[HISS] Zr₂MoPd (space group #123): electronic DOS in a window of about ±0.2 eV centered on the Fermi energy = 0.495 states/eV per atom, mean carrier speed at the Fermi energy = 4.762 10⁵ m/s